Calculated properties

With B2GP-PLYP-D3(BJ)//ωB97X-D3(BJ), we obtain for gaseous TaClBr4 (name: tetrabromochlorotantalum) (remark: not checked against measurements) a vertical ionization energy of 10.12 eV, an adiabatic ionization energy (AIE) including structural rearrangement of the cation of 9.30 eV, an E(neutral) − E(anion) with both at the neutral equilibrium geometry of 2.32 eV, an AEA of 2.60 eV and a vertical detachment energy (VDE) of the anion of 2.76 eV.
Calculations on a-SiO2/a-InGaZnO4 interface with a nearby oxygen vacancy (3.3 Å into the amorphous InGaZnO4 from interface 1, total charge +1, reaction: H in the O vacancy → the vacancy + H on a nearby anion) with r2SCAN + transition-state theory with a kT/h prefactor (remark: one path at one site in one model; the reactants have a lower arrangement; not checked against measurements) yield a lg(k_f/s⁻¹), ZPE-corrected, at 125 °C of -1.0 and a lg(k_f/s⁻¹), ZPE-corrected, at 400 °C of 4.9.
With r2SCAN on r2SCAN+rVV10 geometries, we obtain for a surface Si atom (bonded to 2 O and C, and to C of the adsorbate; 1.8 Å below the adsorbate-free surface's top heavy atom) beside reacted AlMe3 (split into C2H6Al (on O) and CH3 (on Si)) on CH3-terminated amorphous SiO2 (4.1 Si-CH3 nm⁻²) (at a coverage of 0.69/nm²) (remark: one small patch, and a learned potential made the glass; other products may be lower) a ground-state Bader charge of Si of 3.02 e and a Bader charge of Si with the core hole (hole charge included) of 2.61 e.
Calculations on N2 on Al/Rh-terminated RhAl(110) with r2SCAN+rVV10//rev-vdW-DF2 (remark: the same calculation in rev-vdW-DF2 missed its lab check on binding energies) yield a harmonic Gibbs free energy of adsorption at 10 Pa and 200 °C of 0.45 eV, a harmonic Gibbs free energy of adsorption at 10 Pa and 300 °C of 0.67 eV and a harmonic Gibbs free energy of adsorption at 10 Pa and 400 °C of 0.88 eV.
Calculations on Si(100)-(2×1), with one H on each dimer atom, after replacing 0.8 H per nm² by F (1.18 nm² cell) with r2SCAN+rVV10 yield a mean atoms-in-molecules (AIM) charge by Bader partitioning for added F with Si coordination number 1 of -0.88 e and an average F–Si bond length of added F bonded to 1 Si of 1.613 angstrom.
With optB88-vdW//rev-vdW-DF2, we obtain for the reaction Co(EtCp)* + H* → Co* + EtCpH* on Si-terminated CoSi2(111) (EtCpH: 1-ethylcyclopentadiene) (remark: this method puts whole depositions too far uphill) an energy change of the surface reaction, each species adsorbed on its own of 1.03 eV.
Calculations on the complex of TiI3 with SiCl3I produced in the gas-phase abstraction reaction between TiI4 and SiCl3 (in the doublet electronic state) with r2SCAN-D4//ωB97X-D3(BJ) (remark: not checked against measurements) yield a H_rel (298 K, separated reactants as zero) of -61.3 kJ/mol.
Calculations on the gas-phase reaction AlMe2I → AlMe2 + I with a collision-limit estimate on r2SCAN-D4//PBE0-D3(BJ) (remark: not checked against measurements) yield an upper limit of log10 k∞ (k∞ in s⁻¹) at 200 °C of -22.8, an upper limit of log10 k∞ (k∞ in s⁻¹) at 300 °C of -16.0 and an upper limit of log10 k∞ (k∞ in s⁻¹) at 400 °C of -11.2.
With transition-state theory on optB88-vdW//r2SCAN+rVV10, we obtain for the reaction BuSH → SBu* + H* (by S-H scission; BuSH = butanethiol) on bare Cu(111) (0.88 nm² cell, gas at 10 Pa) (remark: r2SCAN+rVV10 missed its lab check on sticking probabilities) an Arrhenius activation energy of the surface reaction starting from the adsorbed state at 250 °C of 0.45 eV, a log10 of the first-order rate constant for reaction of the adsorbed species, in s⁻¹, at 250 °C of 8.8, a lg(k_rev/s⁻¹), T = 250 °C of 4.3 and a base-10 logarithm of the reactive sticking coefficient, 250 °C of -0.2.
With HSE06-D3//r2SCAN+rVV10, we obtain for BuPO3H2 adsorbed on Si0.5Ge0.5(100)-(2×1), with one H on each dimer atom (molecularly adsorbed at 0.41 per nm²) (remark: not checked against measurements; one random arrangement of the alloy; at best metastable, as a reacted form is lower in r2SCAN+rVV10) a binding energy to the surface (negative if bound) of -0.83 eV.
With RPBE on rescaled r2SCAN geometries, we obtain for an unsupported 3.07-nm-thick nanosheet with (111) faces, made of scandium trialuminide (#221) (thickness: 13 atomic layers, top-side adsorbate: ordered N at 3.5 atoms/nm², temperature: 300 K, transport direction: [10-1]) (remark: not checked against measurements) a width-normalized ballistic conductance at ΔE_F = -0.2 eV of 14.3 G₀/nm, a width-normalized ballistic conductance at ΔE_F = -0.1 eV of 13.8 G₀/nm, a width-normalized ballistic conductance at ΔE_F = +0.1 eV of 13.9 G₀/nm and a width-normalized ballistic conductance at ΔE_F = +0.2 eV of 14.0 G₀/nm.
Calculations on Si–N bond rupture upon HF attack on the silicon nitride model compound Si(OH)3-N(SiH3)2 in aqueous media (explicit solvation by 3 further H2O, 1 mol dm⁻³ etchant, by an associative mechanism) with r2SCAN-D4/SMD//B3LYP-D4 (remark: this method missed its lab check) yield a Gibbs energy ΔG of the post-reactive complex relative to the reactants at infinite separation (25 °C) of -30.8 kJ/mol.